## an extra O atom in amorphous Ru37Ta37N26, mean over cells
r2SCAN results
remark: not checked against measurements; an unconverged hop may be higher; a learned potential made the glass
zero-point correction to the activation energy of permeation (from triplet O2 gas): 0.02 eV
zero-point correction to the activation energy of diffusion: -0.02 eV

## indium zinc oxide (amorphous, 1 In per 1 Zn), O atom (bonded to 3 In; 3.44 Å from the defect) at an O vacancy (charge +2; the missing O was bonded to 3 In and 1 Zn; nearest metals Zn at 2.1 Å, In at 2.2 Å, In at 2.5 Å, In at 2.7 Å and Zn at 3.4 Å)
HSE06 on r²SCAN geometries results
remark: such values missed their lab check; a learned potential made the glass
C_Q (e²qQ/h) of ¹⁷O: -2.86 MHz

## CF4 adsorbed on Co(0001)
rev-vdW-DF2 results
maximum F-C bond length within the adsorbate: 1.34 angstrom

## uncovered (111) face of CoSi$_{2}$ with a terminal silicon–cobalt–silicon trilayer, surface Co atom (bonded to 7 Si, and to N of the adsorbate; 0.6 Å below the adsorbate-free surface's top heavy atom) beside intact adsorbed Co(CO)3(NO), coverage 0.91 per nm²
r²SCAN ΔSCF on r²SCAN+rVV10 geometries results
remark: its lab check passed, but had no case like this; its calibration, in a metal, may not carry over; at best metastable, as a reacted form is lower
Co 2p3/2 core-level binding energy relative to E$_{F}$ (calibrated against one experimental peak): 778.56 eV